{"formula": "Sb4Bi3Br3", "sg": "C2/m, No. 12", "xc": "GGA-PBE", "Br-site bond distance averaged over the first neighbor shell [Å]": 3.080}
{"formula": "HfZrBr8", "sg": "P2", "xc": "PBE+D3(BJ)", "Br-site bond distance averaged over the first neighbor shell [Å]": 2.647}
{"formula": "BiSbBr", "sg": "Cm", "xc": "PBE+D3(BJ)", "Br-site bond distance averaged over the first neighbor shell [Å]": 2.774}
{"formula": "ZrBr4", "sg": "P2/c, No. 13", "xc": "PBE+D3(BJ)", "Br-site bond distance averaged over the first neighbor shell [Å]": 2.656}
{"formula": "Cs3La3Si2Br4", "sg": "Cc, No. 9", "xc": "GGA-PBE", "Br-site bond distance averaged over the first neighbor shell [Å]": 3.284}
{"formula": "Au4N3Br3", "sg": "C2, No. 5", "xc": "GGA-PBE", "Br-site bond distance averaged over the first neighbor shell [Å]": 2.748}
{"formula": "K2SnGeBr6", "sg": "Pm, No. 6", "xc": "r²SCAN", "Br-site bond distance averaged over the first neighbor shell [Å]": 2.590}
{"formula": "AsPN2Br4", "sg": "Cm, No. 8", "xc": "PBE+D3(BJ)", "Br-site bond distance averaged over the first neighbor shell [Å]": 2.276}